First-principles data

Compound	Space group	System	Theory	Remark	Result
Y1.167Gd1.833GaO6	Cmc21	statistically disordered mixed crystal	r²SCAN	-	average Gd–O bond length 2.39 Å; average Y–O bond length 2.36 Å
Zr0.25Mn0.75Pt3	Pm-3m	statistically disordered mixed crystal	r²SCAN	-	average Mn–Pt bond length 2.78 Å; average Zr–Pt bond length 2.81 Å
Sc0.9Y0.1VO4	I41/a	statistically disordered mixed crystal	r²SCAN	-	average Y–O bond length 2.33 Å; average Sc–O bond length 2.23 Å
Ba3V0.5P1.5O8	R-3m	statistically disordered mixed crystal	r²SCAN	-	average V–O bond length 1.71 Å; average P–O bond length 1.55 Å
Mn0.25Mg0.75V2O4	I41/a	statistically disordered mixed crystal	r2SCAN+U	-	average Mg–O bond length 1.97 Å; average Mn–O bond length 2.02 Å
Zr4.333Nb1.667Ni16Ge7	Fm-3m	statistically disordered mixed crystal	r²SCAN	-	average Zr–Ni bond length 2.79 Å; average Zr–Ge bond length 2.93 Å; average Nb–Ni bond length 2.76 Å; average Nb–Ge bond length 2.90 Å
Y0.5Ca1.5Ru2O7	Fd-3m	random alloy	r²SCAN	-	average Y–O bond length 2.16 Å; average Ca–O bond length 2.22 Å
GdGa0.625Al0.375O3	Pnma	statistically disordered mixed crystal	r²SCAN	-	average Al–O bond length 1.92 Å; average Ga–O bond length 1.98 Å
Rh0.125Cd0.875Se	P63mc	statistically disordered mixed crystal	r2SCAN+rVV10	-	average Cd–Se bond length 2.64 Å; average Rh–Se bond length 2.47 Å
Hf0.952Co0.048Se2	P-3m1	random alloy	r2SCAN+rVV10	-	average Hf–Se bond length 2.67 Å; average Co–Se bond length 2.49 Å
Ca0.25Ba0.75MoO4	I41/a	statistically disordered mixed crystal	r²SCAN	-	average Ba–O bond length 2.75 Å; average Ca–O bond length 2.55 Å
Zn0.125Mg0.875SiN2	Pna21	statistically disordered mixed crystal	r²SCAN	-	average Mg–N bond length 2.09 Å; average Zn–N bond length 2.06 Å
Sn0.05Cd0.95Se	P63mc	statistically disordered mixed crystal	r2SCAN+rVV10	-	average Cd–Se bond length 2.65 Å; average Sn–Se bond length 2.83 Å
Bi2Te1.133Se1.867	R-3m	statistically disordered mixed crystal	r2SCAN+rVV10	-	average Bi–Te bond length 3.13 Å; average Bi–Se bond length 2.98 Å
Mn0.15Mo0.85Te2	P63/mmc	statistically disordered mixed crystal	r2SCAN+rVV10	-	average Mo–Te bond length 2.73 Å; average Mn–Te bond length 2.68 Å
Ba0.7Ca1.3CuO3	Immm	random alloy	r²SCAN	-	average Ba–O bond length 2.67 Å; average Ca–O bond length 2.51 Å
SrV0.5Ru0.5O3	Pm-3m	random alloy	r2SCAN+U	-	average V–O bond length 1.93 Å; average Ru–O bond length 1.98 Å
SnTe0.25Se0.75	Pnma	statistically disordered mixed crystal	r2SCAN+rVV10	-	average Sn–Se bond length 2.77 Å; average Sn–Te bond length 2.95 Å
ZnS0.636Se0.364	F-43m	statistically disordered mixed crystal	r²SCAN	-	average Zn–Se bond length 2.43 Å; average Zn–S bond length 2.34 Å
Ca0.5Ba0.5Al4	I4/mmm	statistically disordered mixed crystal	r²SCAN	-	average Ba–Al bond length 3.52 Å; average Ca–Al bond length 3.48 Å
Ti3Al0.5Ga0.5	P63/mmc	statistically disordered mixed crystal	r²SCAN	-	average Ti–Al bond length 2.84 Å; average Ti–Ga bond length 2.84 Å
Ga0.933Au0.067Sb	F-43m	random alloy	r2SCAN+rVV10	Its Au was calculated without spin, though such an ion may have a moment. In our three tests the state with spin was the lower, so these values may be a wrong state's	average Ga–Sb bond length 2.64 Å; average Au–Sb bond length 2.65 Å
Zn0.364Cd0.636S	F-43m	random alloy	r²SCAN	-	average Zn–S bond length 2.36 Å; average Cd–S bond length 2.53 Å
Rh0.25Pt0.75	Fm-3m	statistically disordered mixed crystal	r²SCAN	-	⟨d_NN(Pt–Pt)⟩ 2.77 Å; average Pt–Rh bond length 2.75 Å; ⟨d_NN(Rh–Rh)⟩ 2.73 Å